At the N12-SX level, Bi$_{2}$ScAlO$_{6}$ (R3) shows a computed smallest direct gap of 4.341 eV.
According to DFT (PBEsol), VTiTaO$_{6}$ (P4$_{2}$nm) has a net moment of 0.22 μB per atom.
At the DFT (PBEsol) level, LuRuZn$_{2}$ (I4/mmm) shows a volume of 15.7 Å³ per atom.
According to r2SCAN+rVV10, SnPb$_{4}$Se$_{4}$Te (R3m) has a lowest optical phonon at the zone centre (negative if imaginary) of 31.76 cm⁻¹.
According to r2SCAN meta-GGA, BaLa$_{2}$SnO$_{6}$ (R3) (+3% uniaxial strain along [0001]) (remark: without LO-TO splitting) has a top optical phonon of 564 cm⁻¹.
According to DFT (PBEsol), SrLaPd$_{2}$ (P4/mmm) has a volume of 24.4 Å³ per atom.
At the r2SCAN meta-GGA level, Y$_{3}$Lu$_{5}$O$_{4}$ (C2) shows a density of states within about 0.4 eV of the Fermi level of 0.529 states/eV per atom.
According to HSE06 hybrid DFT, CsVCl$_{6}$ (C2/m) has a computed smallest direct gap of 2.061 eV.
According to DFT (PBEsol), Nb4AlSnC2 (P-6m2) has a volume of 14.9 Å³ per atom.
According to OFR2, In$_{7}$PSb$_{6}$ (I$\bar{4}$m2) (remark: doubtful: it includes the strain energy of another functional's geometry) has an energy of formation of -0.17 eV per atom.
According to WC, V5W3 (Cmmm) has a density of states within about 0.2 eV of the Fermi level of 1.131 states/eV per atom.
At the DFT (PBEsol) level, Nb$_{4}$Rh$_{4}$Sn$_{3}$Sb (P$\bar{4}$3m) (remark: without LO-TO splitting) shows a top optical phonon of 227 cm⁻¹.
At the HSE06 hybrid DFT level, Na3Li3H4At2 (C222) (remark: doubtful: it includes the strain energy of another functional's geometry) shows an energy of mixing from Na3H2At and Li3H2At in the I4/mmm structure of 3.186 meV/atom.
At the r2SCAN+rVV10 level, MgZn$_{3}$Te$_{4}$ (R3m) shows a volume of 29.4 Å³ per atom.
According to HSE06 hybrid DFT, Mg7CdO8 (Cmmm) has a computed smallest direct gap of 5.174 eV.
According to DFT (PBEsol), GaPS2TeSe (P1) has a bulk modulus of 22 GPa.
According to HSE06 hybrid DFT, FeSi (iron monosilicide) (Pm$\bar{3}$m) (-1% biaxial strain in the (111) plane) has a lowest optical phonon at the zone centre (negative if imaginary) of 299.9 cm⁻¹.
According to DFT (PBEsol), CaB$_{2}$ZrO$_{6}$ (R$\bar{3}$c) has a volume of 11.3 Å³ per atom.
At the HSE06 hybrid DFT level, Hf$_{2}$MoRu (P4/mmm) (remark: doubtful: it includes the strain energy of another functional's geometry) shows an energy of formation of -0.43 eV per atom.
According to mBJ, Ca3PbS4 (P4/mmm) has a hole mass (harmonic mean over directions) of 0.229 m_e.
At the rMS-RPBEl level, Sr$_{2}$ScO$_{4}$ (I4/mmm) shows a volume of 15.7 Å³ per atom.
At the r2SCAN meta-GGA level, Ag$_{2}$CuAl (P4mm) shows a lattice constant a of 2.997 Å, a lattice constant c of 6.738 Å, a density of 8.404 g/cm³ and a mean distance to the nearest neighbour of 2.615 Å.
At the r2SCAN meta-GGA level, Li$_{2}$YLuS$_{4}$ (I$\bar{4}$m2) shows a static permittivity of 21.4.
According to DFT (PBEsol), Ni2AuGa (P4/mmm) (+2.4% biaxial strain in the (001) plane) has a density of states within about 0.2 eV of the Fermi level of 0.376 states/eV per atom, a mean Fermi velocity of 2.697 10⁵ m/s, an energy relative to the unstrained cell of 7.461 meV/atom and a mean in-plane stress, positive in tension of 3.678 GPa.
At the rVV10 level, Sn2Ge2SSe3 (Pm) shows an energy of formation of -0.40 eV per atom.
At the MS-PBEl level, Ti6N (P-31m) (+0.5% biaxial strain in the (0001) plane) shows a density of states within about 0.2 eV of the Fermi level of 0.738 states/eV per atom, an energy relative to the unstrained cell of 0.614 meV/atom and a mean in-plane stress, positive in tension of 1.379 GPa.
According to r2SCAN+rVV10, NiCuS2 (P-4m2) has an elastic constant C33 of 40.98 GPa, an elastic constant C44 of 8.71 GPa, a highest zone-centre vibration of the computed cell of 309.6 cm⁻¹ and a Poisson's ratio (Hill average) of 0.316.
According to DFT (PBEsol), Ti$_{8}$Mo$_{2}$NiPd (I4/mmm) has an energy of formation of -0.20 eV per atom.
At the HSE06 hybrid DFT level, Hf$_{2}$Ru$_{6}$B (Fm$\bar{3}$m) (on the lattice of Nb2Ru6B) shows a density of states within about 0.2 eV of the Fermi level of 0.752 states/eV per atom.
At the WC level, TaRuFe$_{4}$ (F$\bar{4}$3m) shows a density of states within about 0.2 eV of the Fermi level of 1.298 states/eV per atom, a spin polarisation near the Fermi level of -23.41 % and a largest spin moment on one atom of 1.997 μB.
According to r2SCAN meta-GGA, rhombohedral Cd₅SSeTe₃ (R3m) has a hole mass (harmonic mean over directions) of 0.236 m_e.
At the HSE06 hybrid DFT level, Sn$_{2}$GeSi (P$\bar{4}$m2) (-1.5% biaxial strain in the (001) plane) shows a computed band gap of 0.58 eV.